Simulation summary

formula; case; method; remark; result
Ta on Zr's site in amorphous Cu50Zr50; mean over sites; PBEsol on r²SCAN geometries; "not checked against measurements; a learned potential made the glass; only 1 site gave a value; sites were chosen for an easy hop of the host's atom"; "energy gained on bringing a Zr vacancy from far away to a neighbouring site -0.42 eV; migration barrier into a neighboring Zr vacancy 0.56 eV"
Si_Zr in a-Zr41Si11N48; unweighted average over sites; r2SCAN; "not checked against measurements; a learned potential made the glass; some hops differ from the host atom's; sites were chosen for an easy hop of the host's atom"; "energy gained on bringing a Zr vacancy from far away to a neighbouring site 0.16 eV; vacancy-mechanism activation energy referenced to Zr self-diffusion, ΔE_m − E_b with E_b positive for attraction -0.70 eV"
In_Zr in a-Cu50Zr50; unweighted average over sites; PBEsol on r²SCAN geometries; "not checked against measurements; a learned potential made the glass; only 1 site gave a value; sites were chosen for an easy hop of the host's atom"; "energy gained on bringing a Zr vacancy from far away to a neighbouring site -0.06 eV; migration barrier into a neighboring Zr vacancy 0.46 eV"